Computed values

## orthorhombic Ca2 Mg1 S3 in Pnma, No. 62, (201)-oriented surface
r2SCAN results
surface energy σ: 0.66 J/m²

## Zn2TiMoN4 in I4/mmm
r2SCAN results
crystal density: 7.03 g/cm^3
formation energy with respect to competing phases: 325 meV/atom
E$_{coh}$: 4.51 eV per atom
electronic density of states at the Fermi level N(E$_F$): 0.28 per eV per atom

## tetragonal Cs5 Fe3 Ni2 O10 in I$\bar{4}$2d, No. 122
derived from the RPA on the spins' coupling (on r²SCAN+U's orbitals) results
energy gain of the best antiparallel spin arrangement over parallel alignment in the random phase approximation: 368 meV per magnetic atom

## monoclinic Ge1 O4 Sn2 in P2$_1$/c, No. 14
r²SCAN+rVV10 results
crystal density: 5.28 g/cm^3
formation energy with respect to competing phases: 148 meV/atom
E$_{coh}$: 4.73 eV per atom

## orthorhombic O6 Ti1 V2 in Pmn2$_1$, No. 31
r²SCAN+U results
calculated band gap E$_g$: 0.93 eV

## monoclinic F1 Mg2 Se4 V1 in P2$_1$, No. 4
r²SCAN+rVV10 results
average volume per atom: 20.9 Å³/atom

## Y2Mn3Ni in R-3m, double counting: fixed, bands: r2scan, kelvin: 600
r²SCAN+DMFT at 600 K with a fixed double counting results
DMFT magnetic-ion character of the band-edge states (lesser of the two edge values, 0 if there is no gap or a broad band defines it): 0.00 %

## BeSi(AsO4)2 in P-4
r2SCAN results
average volume per atom: 13.8 Å³/atom

## orthorhombic Cu3 Ir7 Ta30 in Pmmm, No. 47, (101)-oriented surface
r2SCAN results
surface energy σ: 3.03 J/m²

## Mn5CoGe2 in Amm2
r2SCAN results
G: 57 GPa
Young modulus: 143 GPa

## monoclinic Co1 F7 Ni1 Sc1 in Cc, No. 9
r²SCAN+U results
crystal density: 4.07 g/cm^3
formation energy with respect to competing phases: 36 meV/atom

## YBi2OsO7 in Amm2
HSE06 results
calculated lowest direct bandgap: 1.76 eV